Simulation summary

Crystal	Symmetry	Theory	Volume [Å³/atom]
TiTaRe	I4mm	PBEsol	15.8
Ca2AlVO5	Cm	r²SCAN+U	12.0